According to DD-r2SCAN, an oxygen vacancy defect neighboring fluorine incorporated on the oxygen sublattice in monoclinic HfO$_{2}$ (on the O site with 4 Hf neighbours at a mean 2.20 Å and the O site with 3 Hf neighbours at a mean 2.08 Å, net spin 1 μB at charge +2 and 0 μB at charge +1, in a metastable form at charge +2) (remark: the pair isn't bound at some charges; the host also self-traps holes; such values missed their lab check) has a spectral width of the emission at T = 0 K (h⁺ capture, initial q = +1) of 0.49 eV.